DFT results

Within r2SCAN, AgAlSiTe4 (space group I-4) is found to have a me* of 0.49 m_e.